1. bare bixbyite In2O3(111), C atom (bonded to O and 2 C) of intact adsorbed hexafluoroacetylacetone (enol), coverage 0.56 per nm²: PBEsol ΔSCF on r2SCAN+rVV10 geometries (remark: its lab check passed, but had no case like this) C 1s binding energy (referenced to the vacuum level of the adsorbate-free surface, calibrated to one measured line) 291.73 eV
2. non-crystalline HfSiO4, reaction Hf-O + H2S → Hf-SH + H-O of one molecule with one Hf-O bond, at one 2.02 Å bond picked as typical, with the attacked Hf bonded to 6 O, and the leaving O to 3 Hf at angles of 113° and 147° to the bond: r2SCAN on r2SCAN+rVV10 geometries (remark: barely checked against measurements; a learned potential made the glass; other bonds change too; probably about 0.2 eV too low, to judge by coupled cluster on molecules; the search is unsure in glasses with a metal; the attacked bond doesn't fully break; includes a lasting rearrangement of the glass) transition-state energy relative to the gas-phase molecule and pristine glass 1.85 eV